Computed values

HSE06 ΔSCF on r²SCAN geometries predicts that a Ga atom (neighbours O at 1.91, 1.97, 2.04, 2.09 and 2.34 Å; H at 1.65 Å; nearest metal Ga at 3.04 Å; 1.65 Å from the defect) at interstitial H (charge -1; as H on metal; nearest metals Ga at 1.7 Å, Ga at 1.9 Å, In at 3.3 Å, Ga at 3.4 Å and Ga at 3.4 Å) in amorphous In-Ga mixed oxide with a molar In-to-Ga ratio of 1:2 (remark: not checked against measurements; a learned potential made the glass; usually not the lowest form at this charge; without the cell's charged background, about 0.2 eV higher per unit of positive charge) has a Ga 2p binding energy relative to the average for gallium in the defect-free film of -0.34 eV. r²SCAN ΔSCF gives a Ga atom (neighbours O at 1.80, 1.87, 1.87 and 1.88 Å; nearest metal Ga at 3.15 Å; 2.41 Å from the defect) at interstitial H (charge +1; as a hydroxyl; nearest metals Zn at 2.3 Å, Zn at 2.4 Å, Ga at 2.4 Å, Ga at 2.5 Å and In at 3.0 Å) in In-Ga-Zn oxide (amorphous, 2:3:1 metal atomic ratio) (remark: not checked against measurements; a learned potential made the glass; without the cell's charged background, about 0.2 eV higher per unit of positive charge) a Ga 2p binding energy relative to the average for gallium in the defect-free film of 0.39 eV. PBEsol ΔSCF on HSE06 geometries gives a Ga atom (bonded to 4 As at 2.46 Å; 7.8 Å into the GaAs from the interface) in a stack of coherently strained AlAs on GaAs(001) (remark: atoms' shifts narrowly missed their lab check; one small model of the interface) a Ga 2p core-electron binding energy shift (ΔCEBE), with the GaAs interior average set to zero of 0.00 eV, an initial-state shift ΔE_B of the Ga 2p level relative to its mean in the interior of the GaAs of 0.00 eV and a screening contribution to the Ga 2p binding energy shift relative to the average in the GaAs interior of 0.00 eV. LAK ΔSCF on r²SCAN geometries predicts that the nearest metal to an H on metal at an O vacancy holding one H (charge +1) in a-InGaZnO4 cooled at a rate of 3 × 10¹² K/s (remark: not checked against measurements; a learned potential made the glass; without the cell's charged background, about 0.2 eV higher per unit of positive charge; some sites include a lasting rearrangement of the glass) has a mean Ga 2p core-level binding-energy shift over 10 Ga sites (relative to the Ga mean in the defect-free film) of 0.23 eV, a minimum Ga 2p core-level binding-energy shift over 10 Ga sites (relative to the Ga mean in the defect-free film) of -0.09 eV and a highest Ga 2p core-level shift among 10 Ga sites, relative to the mean Ga 2p binding energy of the defect-free film of 0.61 eV. HSE06 ΔSCF predicts that a Ga atom (bonded to 3 N at 2.00 to 2.01 Å; 0.0 Å from the defect's centre; 0.7 Å into the GaN from the interface) at a Ga dangling bond (backed by three N) (charge 0; spin moment 1 μB; 0.7 Å into the GaN from the interface) in a stack of SiO2 on GaN(1-100) (remark: atoms' shifts narrowly missed their lab check; one small model of the interface; the mean of any spin-split line) has a Ga 2p core-level shift relative to the mean binding energy inside defect-free GaN of -0.20 eV. LAK ΔSCF on r²SCAN geometries predicts that a Ga atom (with a share of the trapped electrons; neighbours O at 1.90, 1.94 and 1.99 Å; nearest metal Zn at 2.68 Å; 1.66 Å from the defect) at an O vacancy holding one H (charge -1; as H on metal; the missing O was bonded to 1 In, 1 Ga and 2 Zn; nearest metals Zn at 1.6 Å, Ga at 1.7 Å, Zn at 2.0 Å, In at 2.6 Å and Zn at 3.2 Å) in In-Ga-Zn oxide (amorphous, 4:2:3 metal atomic ratio) (remark: not checked against measurements; a learned potential made the glass; it may ionize in a larger cell; metals trap two of the electrons, and in HSE06 such forms are almost never as stable as charge +1; without the cell's charged background, about 0.2 eV higher per unit of positive charge) has a Ga 2p binding energy relative to the average for gallium in the defect-free film of -0.53 eV. PBEsol ΔSCF on HSE06 geometries gives a Ga atom (bonded to 1 H at 1.82 Å and 4 N at 1.98 to 2.06 Å; bonded to the added H; 3.4 Å into the GaN from the interface at the Ga face (0001) of GaN) at interstitial H (charge -1; 2.7 Å into the GaN from the interface at the Ga face (0001) of GaN) in a stack of Al2O3/GaN(0001) (remark: atoms' shifts narrowly missed their lab check; one small model of the interface; the glass has partly ordered) a change in the same atom's Ga 2p binding energy on introducing the defect of -0.69 eV, a Ga 2p chemical shift due to initial-state effects, relative to the same atom in the defect-free system of -0.65 eV and a final-state contribution to the Ga 2p core-level shift relative to the same atom without the defect of -0.04 eV. r²SCAN ΔSCF gives In on Ga's site in zinc-blende GaP (F-43m) (charge 0, atom: Ga with 4 P at 2.35 to 2.36 Å, 3.9 Å from the defect) (remark: such values missed their lab check, which had only other elements; one k-point can split like atoms by about 0.3 eV) a Ga 2p binding energy shift with respect to the pristine bulk of 0.00 eV, a Ga 2p initial-state CLS vs. defect-free bulk of 0.00 eV and a final-state relaxation contribution to the Ga 2p BE shift from the perfect-lattice value of 0.00 eV.